Simulation summary

* Cd₃SnS₄ (P4/mmm): HSE06 calculated electronic band gap 0.00 eV
* CdSiBr₆ (R3̄): evGW@r2SCAN calculated lowest direct bandgap 3.334 eV